[HSE06 on r²SCAN geometries] amorphous Ga-Zn oxide (Ga:Zn = 1:1), Ga atom (bonded to 5 O at 1.86 to 1.97 Å), defect-free, quenched sample 1 (remark: such values missed their lab check; a learned potential made the glass): gallium-71 quadrupolar coupling C_Q = 13.8 MHz
[PBEsol] Ti:Hf0.5Zr0.5O2 in the non-polar Pbcn phase, 6.25% Ti on cation sites, epitaxially strained to the (001) plane of the polar phase at -2% biaxial strain, in its own lowest-energy orientation, single Hf15Zr15Ti2O64 SQS (remark: not checked against measurements): shortest lattice parameter of the pseudocubic cell = 4.914 angstrom, bpc (apc ≤ bpc ≤ cpc) = 5.129 angstrom, maximum pseudocubic lattice parameter = 5.696 angstrom
[LAK on r²SCAN geometries] amorphous indium gallium zinc oxide with an atomic ratio of In:Ga:Zn = 1:1:4, In atom (with a share of the trapped electrons; neighbours O at 2.08, 2.18, 2.20 and 2.32 Å; nearest metal Zn at 3.10 Å; 3.29 Å from the defect) at an O vacancy holding one H (charge -1; as H on metal; the missing O was bonded to 4 Zn; nearest metals Zn at 1.9 Å, Zn at 2.1 Å, Zn at 2.1 Å, Zn at 2.8 Å and Zn at 3.0 Å) (remark: such values missed their lab check, which had only other elements; a learned potential made the glass; it may ionize in a larger cell; metals trap two of the electrons, and in HSE06 such forms are almost never as stable as charge +1): ¹¹⁵In NMR quadrupolar coupling parameter C_Q = -242 MHz, EFG asymmetry parameter η = 0.48
[RPBE//rev-vdW-DF2] the reaction Al(CH3)3I* → Al(CH3)2I* + CH3* on Mo(110) (remark: an adsorbate has partly split; a pose with a barely broken bond is lower; a reactant or product has no intact minimum; further bonds break past the saddle): forward barrier Ea,fwd, referenced to the adsorbed reactant = 0.35 eV
[LDA] Pca2₁ ZrO2 with 6.25% Y on cation sites, compensated by vacancies on 1.56% of O sites, +3% biaxially strained (001) film, disorder represented by a single Zr30Y2O63 SQS, concerted polarization flip via Pbcm as the oxygens pass between cations from one side of their plane to the other (remark: the same calculation in r2SCAN+rVV10 missed its lab check; real films switch at far lower fields): homogeneous-switching coercive field from the path's steepest slope, forward = 14.1 MV/cm, intrinsic coercive field for backward switching, from the steepest slope of the energy path = 13.3 MV/cm
[r²SCAN ΔSCF on r²SCAN+rVV10 geometries] clean Cu(111) surface, Si atom (bonded to H and 3 C) of intact adsorbed SiHMe3, θ = 1.14 nm⁻² (remark: not checked against measurements): core-level Si 2p3/2 binding-energy shift (relative to Si bonded to H and 3 C in gaseous SiHMe3, after adding the adsorbate-free surface's work function) = -0.85 eV, initial-state part of the Si 2p3/2 shift (relative to Si bonded to H and 3 C in gaseous SiHMe3, after adding the adsorbate-free surface's work function) = 1.51 eV, final-state (screening) part of the Si 2p3/2 shift (relative to Si bonded to H and 3 C in gaseous SiHMe3, after adding the adsorbate-free surface's work function) = -2.36 eV
[r²SCAN+rVV10] slab model of the antipolar orthorhombic Pbca Hf0.5Zr0.5O2 (100) surface (free-standing, 6 cation layers), -1.5% equibiaxial strain, adsorbate-free, plane-by-plane Hf/Zr alternation, hkl relative to a 10.0 × 5.2 × 5.1 Å cell (remark: not checked against measurements): average Bader charge on the cations of cation plane 1, counting from the surface of higher vacuum energy = 2.60 e, average Bader charge on the cations of cation plane 2, counting from the surface of higher vacuum energy = 2.65 e, average Bader charge on the cations of cation plane 3, counting from the surface of higher vacuum energy = 2.66 e, average Bader charge on the cations of cation plane 4, counting from the surface of higher vacuum energy = 2.67 e, average Bader charge on the cations of cation plane 5, counting from the surface of higher vacuum energy = 2.66 e, average Bader charge on the cations of cation plane 6, counting from the surface of higher vacuum energy = 2.58 e
[harmonic transition-state theory on RPBE//rev-vdW-DF2] reaction Al(N(CH3)2)3* → Al(N(CH3)2)2* + N(CH3)2* on Al-terminated Al3Ti(110) (remark: the saddle has no imaginary mode on a rigid slab; the barrier may be too low, as DFT didn't follow the whole path): 200 °C forward rate constant, log10(k/s⁻¹) = 6.3, 300 °C forward rate constant, log10(k/s⁻¹) = 7.4, 400 °C forward rate constant, log10(k/s⁻¹) = 8.3, 300 °C reverse rate constant per site at unit coverages, log10(k/s⁻¹) = 2.0, log10 of the reactive sticking coefficient at 300 °C = -4.8
[RPBE//rev-vdW-DF2] Rh(CH2CHCH2)(CO)2(a) + H(a) → Rh(CO)2(a) + CH3CHCH2(a) step at the silicon-terminated (011) plane of the MnP-type phase of RhSi (indexed with b < a < c) (remark: this method puts whole depositions too far uphill): energy of reaction with all species adsorbed separately = -0.88 eV
[RPBE] carbon interstitial impurity at the Σ75 asymmetric boundary in bcc tungsten ((3 -4 0)/(2 -11 10), 52.2° misorientation), position 2 in the MLIP stability order of 135 sites (most stable = 1), coverage of 0.66 solute atoms per nm² (remark: not checked against measurements): solute energy relative to that at its most favourable site in bulk W (negative values indicate a segregation tendency) = -2.50 eV
[HSE06] Σ11 (113)[1-10] symmetric tilt grain boundary in diamond-cubic C (remark: not checked against measurements): γGB = 2.454 J/m^2
[PBE0-D3(BJ)//ωB97X-D3(BJ)] reaction ZrOCl2(g) + e⁻ → ZrCl2⁺(g) + O(g) + 2e⁻ (remark: not checked against measurements): thermochemical threshold Eth(0 K) = 14.60 eV
[RPBE] Ta2Si (tantalum silicide) (No. 140) (remark: not checked against measurements): SF, summed over both spins = 18.0 Å⁻², average Fermi velocity = 4.12 ×10⁵ m/s, density of states at the Fermi level = 0.524 states/(eV atom)
[HSE06] β-Si3N4, Zn-for-Si substitution (ZnSi), M_tot = 1 μ_B at q = +1, M_tot = 2 μ_B at q = 0 (remark: the spin is unsure; a lower electronic state was found; such energies were too low in their lab check): classical (Franck-Condon) emission energy for radiative electron capture at charge +1 = 1.74 eV, E_abs for hole photoemission to the valence band from q = +1 (vertical) = 4.03 eV
[r²SCAN on HSE06 geometries] hexagonal La2O3 (P-3m1), vacancy of La, charge -2, spin 1/2, about Cs symmetry, nucleus: O with 4 La at 2.36 to 2.55 Å and 1 O at 2.41 Å, part of the defect, 2.41 Å from the atom with the most spin (remark: this charge is never the stable one; the state is in doubt; in a test radical the isotropic part was over 25% off the all-electron value): ¹⁷O Fermi contact term = -54.2 MHz, axial component of the ¹⁷O hyperfine tensor, (A∥ − A_iso)/2 = -48.7 MHz
[r²SCAN+rVV10] polar orthorhombic (Pca21) HfO2, (001) film at 0% biaxial strain, uniform polarization reversal with the polar and spacer layers swapping roles (remark: not checked against measurements): ferroelectric switching barrier = 88.6 meV per formula unit, spontaneous polarization Ps (half the switched charge along c) = 54.0 μC/cm²
[ωB97M-V//ωB97X-D3(BJ)] gas-phase dissociative ionization e⁻ + WCpH2 → WH2 + Cp⁺ + 2 e⁻ (remark: not checked against measurements; a ground state's spin is unsure): thermochemical threshold Eth(0 K) = 12.65 eV
[LAK on r²SCAN geometries] amorphous indium gallium zinc oxide with an atomic ratio of In:Ga:Zn = 1:1:2, O atom (bonded to 1 Ga and 3 Zn at 1.97 to 2.05 Å), pristine structure from quench run 5 (remark: such values missed their lab check; a learned potential made the glass): oxygen-17 quadrupolar coupling C_Q = -2.90 MHz
[LC-ωPBE-D3(BJ)/SMD//B3LYP-D4] hydrolytic Si–N scission mediated by aqueous H3PO4 in a SiF3-NHSiH3 cluster representing silicon nitride, 3 extra explicit H2O, [etchant] = 1 M, associative pathway (remark: this method missed its lab check; ωB97M-V's Si-N barriers are far below those from measured etch rates): overall free-energy barrier ΔG‡ (25 °C, largest climb from the reactants or any earlier minimum) = 43.9 kJ/mol, log₁₀(k_TST/s⁻¹) per bond (25 °C, [etchant] = 1 M) = 5.1
[r2SCAN] crystalline silicon (Fd-3m) with 9.2×10²⁰ cm⁻³ of carbon impurities occupying 1.85% of the lattice sites, periodic impurity array (q = 0), undoped r2SCAN latt. params., site sym. -43m (remark: not checked against measurements): mean bond distance between the carbon atom and its first neighbours = 2.052 angstrom, displacement of the C atom from its ideal lattice site = 0.00 angstrom, average first-nearest-neighbor (1NN) distance at the host site prior to substitution = 2.357 angstrom
[HSE06 on r²SCAN geometries] melt-quenched amorphous InGaZnO4 (quench rate 270 K/ps), O atom (bonded to 1 In, 1 Ga and 1 Zn; 3.22 Å from the defect) at an O vacancy holding one H (charge +1; as H on metal; the missing O was bonded to 2 In and 1 Zn; nearest metals Zn at 1.9 Å, In at 2.1 Å, In at 2.3 Å, Ga at 3.2 Å and Ga at 3.3 Å) (remark: such values missed their lab check; a learned potential made the glass): oxygen-17 quadrupolar coupling C_Q = 5.60 MHz
[PBEsol on rescaled r²SCAN geometries] an extra F atom in amorphous Mo2C, in one cell, at the most stable site, with nearby atoms Mo 2.15, Mo 2.16, Mo 2.37 Å away, without zero-point energy (remark: not checked against measurements; a site's energy may be too low, if the glass itself settled; a most stable site has a host atom moved to another place, and a lower one may have been missed; a learned potential made the glass): solution energy Es per dissolved atom at the energetically preferred site, from F2 gas = -1.95 eV
[DD-PBE0 on HSE06 geometries] 4H-SiC, Ti interstitial defect (Ti_i), 4H polytype, charge 0, spin 1, about Cs symmetry, nucleus: C with 4 Si at 1.88 to 1.89 Å, 4.99 Å from the atom with the most spin, mean of 2 alike (remark: the ground state is unsure): ¹³C isotropic hyperfine parameter a_iso = 7.65 MHz, ¹³C anisotropic hyperfine parameter b (A∥ = a + 2b) = 0.33 MHz, net unpaired spin inside the atomic Voronoi polyhedron = 0.007 electrons
[PBE0-D3(BJ)//ωB97X-D3(BJ)] reaction MoCl5(g) + SiHCl3(g) → Mo(SiCl3)Cl4(g) + HCl(g) (remark: not checked against measurements): enthalpy of activation at 298 K (doublet pathway, from separated reactants) = 91.0 kJ/mol
[LDA] monoclinic polymorph of Hf0.5Zr0.5O2 (space group P21/c), epitaxially strained to the (001) plane of the polar phase at +3% biaxial strain, in its own lowest-energy orientation, single Hf16Zr16O64 SQS (remark: not checked against measurements): calculated bandgap energy = 3.71 eV
[r²SCAN + Boltzmann transport with a constant mean free path] LaAuCd intermetallic (No. 189), geometry optimized at the r²SCAN level (remark: this method missed its lab check; a component's sign depends on the scattering that is assumed; the bands' parts of the mean Hall coefficient nearly cancel, so unequal scattering could change even its sign): 295 K ordinary Hall coeff. (low field, B along a, − for electrons, + for holes) = -0.101 ×10⁻¹⁰ m³/C, low-field ordinary Hall coeff. (295 K, B ∥ c, n-type negative) = 2.26 ×10⁻¹⁰ m³/C, ordinary Hall coefficient R0 in the weak-field limit at 295 K, averaged over directions (negative for electron-like carriers) = 0.685 ×10⁻¹⁰ m³/C
[r²SCAN+rVV10] zinc blende AlN with Zn on 33.3% of the cation sites and Ta on 16.7% of the cation sites, stress-free, one quasi-random Al24Zn16Ta8N48 cell: effective number of nearest neighbors of Al = 3.9, average first-shell bond length of Al = 1.891 angstrom, effective number of nearest neighbors of Ta = 3.9, average first-shell bond length of Ta = 1.939 angstrom, effective number of nearest neighbors of Zn = 3.7, average first-shell bond length of Zn = 2.022 angstrom
[ωB97M-V/C-PCM//B3LYP-D4] GeCl2(OH)–OGeH3 + H2O (aqueous Ge–O cleavage, GeO2 cluster model), 3 additional explicit water molecules, pure water, associative mechanism (remark: this method missed its lab check): overall free-energy barrier ΔG‡ (25 °C, largest climb from the reactants or any earlier minimum) = 29.4 kJ/mol, log10 of the Eyring rate constant per bond (s⁻¹) in pure water at 25 °C = 7.6
[RPBE//rev-vdW-DF2] SiH2F2 adsorbed on Mo/Si-terminated tetragonal MoSi2(110) (remark: the same calculation in rev-vdW-DF2 missed its lab check): adsorbate binding energy (negative = attractive) = -0.56 eV, formation energy taking HF(g), SiH4(g) and H2(g) as reference states = -2.78 eV
[transition-state theory with Eckart tunneling on PW6B95-D3(BJ)//ωB97X-D3(BJ)] gas-phase HCl activation by RhH(CO)3 through oxidative addition to yield RhH2Cl(CO)3 (remark: the same calculation in ωB97M-V missed its lab check on rates; may be far slower at low pressure): decadic logarithm of the reaction rate constant in cm³ per molecule per second at 100 °C in the high-pressure limit = -20.9, decadic logarithm of the reaction rate constant in cm³ per molecule per second at 200 °C in the high-pressure limit = -19.2, decadic logarithm of the reaction rate constant in cm³ per molecule per second at 300 °C in the high-pressure limit = -18.1, decadic logarithm of the reaction rate constant in cm³ per molecule per second at 400 °C in the high-pressure limit = -17.3
[HISS] Si4O5N2/Si(001), Si dangling bond (backed by three Si, a centre of the Pb family) near the interface, 0.9 Å into the Si from interface 1, total charge +1, reaction: Si-H + H on an anion → bare Si + H2 (remark: one path at one site in one model; the H2 is bound to the site; the same calculation in HSE06 missed its lab check): initial-state energy EIS referenced to an isolated neutral DB, H2(g) and a hole at the silicon valence band edge = -0.83 eV, transition-state energy relative to the isolated neutral dangling bond, gas-phase H2 and a hole at the Si valence-band maximum = 0.38 eV, final-state energy relative to the isolated neutral dangling bond, gas-phase H2 and a hole at the Si VBM = 0.09 eV
[r2SCAN] interstitial O in amorphous In-Zn oxide (In:Zn = 1:3), at a site where it rests at charge 0 as a peroxide ion, with O bonded to Zn at 2.07 Å, In at 2.28 Å, In at 2.41 Å, and O bonded to Zn at 2.05 Å, Zn at 2.10 Å, In at 2.22 Å, Fermi level at the conduction band minimum, against ½O2 (remark: a learned potential made the glass; not checked against measurements, and a related check on crystals missed; one site in one model; includes a lasting rearrangement of the glass): E_form, charge state 0 = 0.58 eV